DFT-r2SCAN predicts that cobalt germanide (Co$_{7}$Ge) (Cmce) has a compression modulus of 193 GPa.